Simulation summary

r2SCAN gives Lu substituting for Ba in BaZnP2O7 [P-1] (1 in 4) a mean distance from the doped site to its 10 nearest neighbours of 2.601 Å and a change in volume per atom of -3.255 %.